Within DD-PBE0 on HSE06 geometries, B$_\text{Si}$-N$_\text{Si}$ in Si-I (charge -1, spin 1/2, about C3v symmetry, nucleus: Si with 4 Si at 2.36 to 2.39 Å, 8.16 Å from the atom with the most spin, mean of 6 alike) (remark: sensitive to the k-mesh) is found to have a Voronoi spin population of the atom of 0.002 electrons. Within r²SCAN on HSE06 geometries, Al$_\text{Si}$-Ge$_\text{Si}$ in alpha-quartz SiO$_{2}$ (charge 0, spin 1/2, about C1 symmetry, nucleus: Si with 4 O at 1.59 to 1.62 Å, 3.5 Å from the atom with the most spin) (remark: HSE06, which gave the structure, may spread the hole too far) is found to have a Voronoi spin population of the atom of -0.002 electrons. Interstitial Ti in monoclinic HfO2 (space group P21/c) (charge +1, spin 1/2, about Ci symmetry, nucleus: Hf with 7 O at 2.03 to 2.24 Å, 3.3 Å from the atom with the most spin, mean of 2 alike) was studied in DFT-HSE06, where its Voronoi spin population of the atom equals 0.001 electrons and its N$_{d}$↑ − N$_{d}$↓ in the atom's PAW sphere equals 0.001 electrons. Within DFT-HSE06, F on O's site next to a vacancy of O in monoclinic ZrO2 (space group P21/c) (charge 0, spin 1/2, on the O site with 4 Zr at a mean 2.21 Å and the O site with 3 Zr at a mean 2.09 Å, about C1 symmetry, nucleus: Zr with 7 O at 2.04 to 2.29 Å, 5.81 Å from the atom with the most spin) is found to have a Voronoi spin population of the atom of 0.007 electrons, a s contribution to the site's PAW-sphere spin magnetisation of 0.002 electrons and a N$_{d}$↑ − N$_{d}$↓ in the atom's PAW sphere of 0.006 electrons. Within DFT-HSE06, a vacancy of As in zinc-blende GaAs (space group F-43m) (charge 0, spin 1/2, about Cs symmetry, nucleus: Ga with 3 As at 2.48 to 2.49 Å, with the most spin) (remark: this charge is never the stable one) is found to have a Voronoi spin population of the atom of 0.406 electrons, a s contribution to the site's PAW-sphere spin magnetisation of 0.133 electrons, a l = 1 component of the spin population in the atom's PAW sphere of 0.172 electrons and a N$_{d}$↑ − N$_{d}$↓ in the atom's PAW sphere of -0.001 electrons. P$_\text{Si}$-H$_\text{i}$ in beta-Si$_{3}$N$_{4}$ (charge +1, spin 1/2, about C1 symmetry, nucleus: Si with 4 N at 1.72 to 1.78 Å, 2.7 Å from the atom with the most spin, mean of 2 alike) was studied in PBEsol on HSE06 geometries (remark: this charge is never the stable one), where its Voronoi spin population of the atom equals 0.000 electrons. Within r²SCAN on HSE06 geometries, a C$_\text{i}$ center in zinc blende SiC (3C polytype, charge +1, spin 1/2, about D2 symmetry, nucleus: Si with 4 C at 1.88 to 1.90 Å, 3.49 Å from the atom with the most spin, mean of 4 alike) is found to have a Voronoi spin population of the atom of 0.000 electrons. A Ti$_\text{Si}$ center in sinoite (Si$_{2}$N$_{2}$O) (charge -1, spin 1/2, about C1 symmetry, nucleus: Ti with 1 O at 1.84 Å and 3 N at 1.95 to 1.97 Å, part of the defect and with the most spin) was studied in r²SCAN on HSE06 geometries, where its Voronoi spin population of the atom equals 0.857 electrons.